Calculated properties

formula	system	functional	shortest bond from adsorbate O to surface Ir [Å]	O-H bond length within the adsorbate [Å]
OH adsorbed on Ir(111) precovered with 1.9 (EtCp) per nm²	1.61 nm² cell	rev-vdW-DF2	2.02	0.98